- an SnS-type monolayer of Si2SeTe (Si and Se above, Si and Te below), in a form that is relaxed from a start with the two planes slid opposite ways, and the metals close together between the chalcogens, on the polar form's lattice: DFT (r2SCAN) (remark: not checked against measurements; the gap closes away from the polar form, so it's sensitive to the k-mesh) energy relative to the polar form -590.27 meV per 4-atom cell
- clean Ir(111) surface, band of the skeletal bend at N bonded to two C, Hf and Ir (mixed with the skeletal bend at Hf bonded to three Ir and three N; the lower in wavenumber of 2 such; 2 modes per cell) at the reacting site after the step Hf(NMe2)4 → Hf(NMe2)3* + NMe2*, 1.0 nm² surface cell: r2SCAN+rVV10 (remark: such values missed their lab check in r2SCAN+rVV10; the product may have lower forms) harmonic wavenumber (intensity-weighted mean) 448 cm-1, harmonic wavenumber with D in place of H 387 cm-1
- α-cristobalite SiO2(101) with 4.9 single silanols per nm², gain peak (mostly the antisymmetric C-H stretch of CH3 bonded to C) in the infrared difference spectrum (after less before, reacting groups only, field normal to the surface, 20 cm-1 line width) of the step O-H* + Hf(OiPr)4 → O-Hf(OiPr)3* + iPrOH, 1.6 nm² cell: r2SCAN+rVV10 (remark: such values missed their lab check in r2SCAN+rVV10; the product may have lower forms) harmonic wavenumber 3098 cm-1
- rutile GeO2 (P42/mnm) with Sn on 4.17% of the Ge sites (1.5×10²¹ cm⁻³), periodic array of neutral dopants, at the undoped r2SCAN lattice, no spin-orbit coupling: DFT (r2SCAN) (remark: the same calculation in HSE06 missed its lab check) calculated change in the band gap on doping (between the host-like band edges) 0.099 eV
- adsorbate-free GaP(110), neutral Al atom on Ga's site, 1.25 nm² supercell: RPBE//r2SCAN+rVV10 (remark: r2SCAN+rVV10 missed its lab check) segregation energy from the sixth atomic layer to the top atomic layer (negative if favourable) 0.26 eV, segregation energy from the sixth atomic layer to the second atomic layer (negative if favourable) -0.03 eV, segregation energy from the sixth atomic layer to the third atomic layer (negative if favourable) 0.00 eV, segregation energy from the sixth atomic layer to the fourth atomic layer (negative if favourable) 0.00 eV
- non-crystalline Ga-Zn oxide of metal composition Ga:Zn = 1:5, O atom (neighbours Zn at 1.95 Å (which has 4 O), Zn at 1.97 Å (4 O), Zn at 1.99 Å (4 O), Zn at 2.01 Å (4 O); 2.16 Å from the defect) at an O vacancy (charge +2; the missing O was bonded to 4 Zn; nearest metals Zn at 2.1 Å, Zn at 2.4 Å, Zn at 2.5 Å, Zn at 2.5 Å and Zn at 3.0 Å): LAK ΔSCF on r2SCAN geometries (remark: not checked against measurements; a learned potential made the glass; without the cell's charged background, about 0.2 eV higher per unit of positive charge) core-level O 1s binding-energy shift (relative to its element's mean in the defect-free film) 0.32 eV
- the reaction SiCl2N(CH3)2* → N(CH3)2* + SiCl2* on Mo/Si-terminated tetragonal MoSi2(110): harmonic transition-state theory on r2SCAN+rVV10//rev-vdW-DF2 (remark: the same calculation in rev-vdW-DF2 missed its lab check on barriers) log10 of the forward rate constant in s⁻¹ (200 °C) 1.6, log10 of the forward rate constant in s⁻¹ (300 °C) 3.6, log10 of the forward rate constant in s⁻¹ (400 °C) 5.1, log10 of the backward rate constant in s⁻¹ (300 °C, per site at unit coverages) 5.3
- a single Fe adatom on Cu(110): DFT (PBEsol) (remark: the same calculation in r2SCAN+rVV10 missed its lab check on metal adatoms; the adatom is metastable, as it's lower once it enters or rearranges the surface) adsorption energy from the free atom (negative if bound) -4.042 eV
- V_N–Cl complex near the SiO2/GaN(1-100) interface, GaN side of interface 1, d = 0.5 Å: hybrid DFT (HSE06) (remark: one site in one model; includes a wider rearrangement of the stack; not checked against measurements) binding energy (positive if bound) relative to a free Cl atom (charge +2 before and after) 3.30 eV
- corundum (Al2O3), Si-on-Al substitution neighboring interstitial H (Si(Al)–H(i)), net magnetization 0 μB (q = +2), 1 μB (q = +1): DD-r2SCAN + one-dimensional multiphonon theory with HSE06 coupling (remark: it has rearranged away from the named sites; one charge is never the lowest (negative U); the pair isn't bound at some charges; one vibration describes it poorly; from an extrapolated curve; other routes probably dominate; such values missed their lab check badly, and real capture can be far faster) direct multiphonon capture cross-section at 300 K (electron capture at charge +2) 8.4e-15 cm²
- heavily selenium-doped AlN (P63mc, 6.25% of the nitrogen replaced, 3.0×10²¹ dopant atoms/cm³), neutral dopants on a regular lattice, r2SCAN cell of the dopant-free crystal, SOC off: TASK on r2SCAN geometries (remark: not checked against measurements; the structure may be peculiar to so small a cell) shift of the valence band edge on doping (aligned at the host's cores) 0.058 eV, spectral weight kept by the valence band edge 89 %, share of the valence band edge on Se 11 %, spin splitting of the valence band edge (minority minus majority) 0.027 eV
- NbSi2 (P6_222), freestanding 1.62-nm-thick (10-10)-oriented thin film, [0001] transport at 300 K, 23-atomic-layer slab with two Si-terminated surfaces, each cleaved 0.66 Å above the underlying Si layer: RPBE on rescaled r2SCAN geometries (remark: not checked against measurements) ballistic conductance per width (Fermi level shifted by -0.2 eV) 4.55 G₀/nm, ballistic conductance per width (Fermi level shifted by -0.1 eV) 4.50 G₀/nm, ballistic conductance per width (Fermi level shifted by +0.1 eV) 5.06 G₀/nm, ballistic conductance per width (Fermi level shifted by +0.2 eV) 4.15 G₀/nm
- zinc-blende GaSb (F-43m), Ni on Ga's site, net spin 2 μB at charge -1 and 1 μB at charge -2: HISS (remark: such values missed their lab check) emission width at 0 K (electron capture at charge -1) 0.09 eV, emission width at 0 K (hole capture at charge -2) 0.09 eV
- initially adsorbate-free Al(111) slab with Cl added at an areal density of 3.6 nm⁻², recoil ejection of Cl from the surface, Cl knocked outward at 0° to the surface normal, no atom higher, 1 Cl-Al bond to the substrate, 0.83 nm² supercell at 0 K: r2SCAN molecular dynamics (remark: not checked against measurements) outward kinetic energy left to the fragment of 1 Cl and 1 Al once it has escaped (estimated after a recoil of 4.139 eV) 0.07 eV, outward kinetic energy left to the fragment of 1 Cl and 1 Al once it has escaped (estimated after a recoil of 4.703 eV) 0.36 eV, outward kinetic energy left to the fragment of 1 Cl and 1 Al once it has escaped (estimated after a recoil of 6.071 eV) 1.25 eV, outward kinetic energy left to the fragment of 1 Cl and 1 Al once it has escaped (estimated after a recoil of 6.706 eV) 1.03 eV
- amorphous indium gallium zinc oxide with an atomic ratio of In:Ga:Zn = 1:3:6, O atom (bonded to 4 Zn; 3.69 Å from the defect) at an O vacancy holding two H (charge 0; as two H on metals; the missing O was bonded to 2 Ga and 1 Zn; nearest metals Ga at 1.8 Å, Ga at 1.9 Å, Zn at 2.5 Å, Ga at 2.6 Å and Zn at 3.2 Å): DFT (r2SCAN) (remark: such values missed their lab check; a learned potential made the glass) quadrupole coupling C_Q of ¹⁷O 1.29 MHz, field-gradient asymmetry η 0.71
- hydroxylated m-HfO2(-111) with 2.3 terminal and 2.3 bridging OH groups per nm², reaction O-H* + CoCp(CO)2 → O-Co(CO)2* + CpH (first ligand exchange), 1.31 nm² supercell: RPBE//r2SCAN+rVV10 (remark: r2SCAN+rVV10 missed its lab check on barriers; a spin crossing wasn't calculated; its electronic state is in doubt; the barrier may be largely the molecule's release from another site) activation barrier (from the adsorbed state) 1.99 eV, transition-state energy (relative to the separated reactants) 2.47 eV, reverse barrier (largest rise from a minimum to a saddle) 0.88 eV
- diamond cubic Si (Fd-3m), Zn on Si's site next to interstitial Co, charge 0, spin 1/2, about Cs symmetry, nucleus: Si with 4 Si at 2.34 to 2.36 Å, 4.8 Å from the atom with the most spin: PBEsol on HSE06 geometries (remark: the ground state is unsure; may be spin-contaminated; the isotropic part lacks core polarization) isotropic ²⁹Si hyperfine coupling a 7.78 MHz, axial ²⁹Si hyperfine coupling b (A∥ = a + 2b) 1.67 MHz
- SiF4 on the (111) surface of platinum: optB88-vdW//rev-vdW-DF2 (remark: the same calculation in rev-vdW-DF2 missed its lab check on binding energies) harmonic free energy of adsorption at 10 Pa (200 °C) 0.77 eV, harmonic free energy of adsorption at 10 Pa (300 °C) 0.98 eV, harmonic free energy of adsorption at 10 Pa (400 °C) 1.18 eV
- zinc blende GaAs (F-43m), Ir-on-Ga substitution (Ir(Ga)), charge 0, spin 1, about Cs symmetry, nucleus: As with 4 Ga at 2.45 to 2.46 Å, 6.19 Å from the atom with the most spin, mean of 4 alike: DD-PBE0 on HSE06 geometries (remark: the ground state is unsure) quadrupole coupling eQVzz/h of ⁷⁵As 7.00 MHz, net spin on the atom (in its Voronoi cell) 0.022 electrons
- cubic Y2O3 (Ia-3), Ge-on-Y substitution neighboring the Y vacancy (Ge(Y)–V(Y)), charge -1, spin 1/2, on the Y site with 6 O at a mean 2.28 Å and the Y site with 6 O at a mean 2.28 Å, about C1 symmetry, nucleus: O with 2 Y at 2.21 to 2.22 Å, with the most spin: r2SCAN on HSE06 geometries (remark: this charge is never the stable one; in a test radical the isotropic part was over 25% off the all-electron value) isotropic ¹⁷O hyperfine coupling a -87.8 MHz, axial ¹⁷O hyperfine coupling b (A∥ = a + 2b) -123 MHz
- unpassivated (110) face of rutile-structured GeO2, ordered monolayer of the phosphonic acid C12H27O3P (R-PO(OH)2 → RPO3H* + H*, R = dodecyl, H* on a surface anion), grafting density 2.8 molecules/nm², 1 per simulation cell: optB88-vdW on rev-vdW-DF2 geometries (remark: this kind of calculation missed its lab check; sensitive to the slab's thickness; such changes were mostly too negative) change in work function on coating (the step in the vacuum level, with no band bending) -2.37 eV
- m-ZrO2, Sr-on-Zr substitution neighboring the O vacancy (Sr(Zr)–V(O)), charge -2, on the O site with 3 Zr at 2.05 to 2.16 Å, atom: Sr with 6 O at 2.30 to 2.56 Å, part of the defect: HSE06 ΔSCF on r2SCAN geometries (remark: such values missed their lab check, which had only other elements) core-level Sr 3d binding-energy shift (relative to Sr on Zr's site at charge -2) 0.12 eV
- Si2N2O (Cmc2_1), Si vacancy (V(Si)), lowest-energy structure taken separately for each charge: DD-r2SCAN (remark: not checked against measurements) lowest principal value of the elastic dipole (positive if it expands the crystal) (charge 0) -29.1 eV, middle principal value of the elastic dipole (positive if it expands the crystal) (charge 0) -5.2 eV, highest principal value of the elastic dipole (positive if it expands the crystal) (charge 0) 10.1 eV
- RuCl2(CO)3* ⟶ RuCl2(CO)2* + CO* on Ru/Si-terminated RuSi(110) with the CsCl structure and an Si areal density of 14.4 per nm², supercell area of 0.97 nm²: RPBE//rev-vdW-DF2 (remark: the surface itself rearranges; the barrier may be too high, as the path starts above the reactants' lowest state; only an estimate, as no saddle converged) activation barrier from the adsorbed reactant 1.24 eV
- supported Sn_5 cluster on a single layer of WS2, adsorption only, no surface reaction: r2SCAN+rVV10 (remark: this method missed its lab check) energy of the heaped or upright form less the flat-lying form -0.88 eV
- clean Ge(001) 2×1, reaction S (adatom) + Ge (top layer) → S (top layer) + Ge (adatom) (an adatom's exchange into the top layer), 2.56 nm² supercell: HSE06-D3(BJ)//r2SCAN+rVV10 (remark: not checked against measurements) reaction energy 0.53 eV, reaction energy (to the product, at the best site found) 0.12 eV
- rutile TiO2, Ni-on-Ti substitution (Ni(Ti)), charge +1, spin 1/2, about C1 symmetry, nucleus: O with 1 Ni at 1.85 Å and 2 Ti at 1.93 to 2.00 Å, 3.71 Å from the atom with the most spin: hybrid DFT (HSE06) (remark: this charge is never the stable one; the ground state is unsure) principal ¹⁷O hyperfine value (smallest in size) 0.74 MHz, principal ¹⁷O hyperfine value (middle in size) 3.19 MHz, principal ¹⁷O hyperfine value (largest in size) 11.2 MHz, core-polarization part of the isotropic ¹⁷O hyperfine coupling -1.72 MHz
- wurtzite ZnO(10-10) fluorinated to 11.9 F/nm², surface Zn atom (bonded to 3 F and O, and to Cl of the adsorbate; 1.3 Å below the adsorbate-free surface's top heavy atom) beside reacted TaCl5 (split into Cl4Ta (on F, O and Zn) and Cl (on Zn)), 0.75 nm⁻² coverage: PBEsol ΔSCF on r2SCAN+rVV10 geometries (remark: its lab check passed, but had no case like this; the surface is metastable, as it has a lower form; its calibration, in a metal, may not carry over; other products may be lower) core-level Zn 2p3/2 binding energy (from the vacuum level of the adsorbate-free surface, calibrated to one measured line) 1028.23 eV
- amorphous InGaZnO4 (cooled at 270 K/ps), Ga atom (bonded to 4 O; 3.11 Å from the defect) at an O vacancy with one H 4.0 Å away (charge +1; as H on metal; the missing O was bonded to 1 In and 2 Zn; the metals nearest to the vacant site are Zn at 1.8 Å, In at 2.2 Å, Zn at 2.3 Å, In at 2.8 Å and Ga at 3.1 Å): DFT (r2SCAN) (remark: such values missed their lab check; a learned potential made the glass; includes a lasting rearrangement of the glass) quadrupole coupling C_Q of ⁷¹Ga -20.1 MHz, field-gradient asymmetry η 0.33
- zircon-type ZrSiO4, oxygen–silicon divacancy (V(O)–V(Si)), -3 charge state, S = 1/2, symmetry close to Cs: DD-PBE0 on HSE06 geometries net spin on all the O atoms 0.28 electrons, net spin on all the Si atoms 0.01 electrons, net spin on all the Zr atoms 0.71 electrons
- the transition state of the gas-phase protolysis Co(CH2CHCH2)(CO)3 + HI → CoI(CO)3 + CH3CHCH2, singlet path: ωB97X-D3(BJ) Co-C distance (breaking bond) 1.96 Å, Co-C Mayer bond order (breaking bond) 1.86, H-I distance (breaking bond) 2.07 Å, H-I Mayer bond order (breaking bond) 0.45, Co-I distance (forming bond) 3.67 Å, Co-I Mayer bond order (forming bond) 0.15
- (111)-oriented bixbyite In2O3 with a bare surface, surface In atom (bonded to 5 O, and to F of the adsorbate; 1.0 Å below the adsorbate-free surface's top heavy atom; one of 4 alike) beside reacted NF3 (split into NO (with O from the slab, on O) and 3 × F (on In)), 0.56 nm⁻² coverage: HSE06 ΔSCF on r2SCAN+rVV10 geometries (remark: its lab check passed, but had no case like this; other products may be lower) core-level In 3d5/2 binding-energy shift (relative to the substrate's own line) 0.36 eV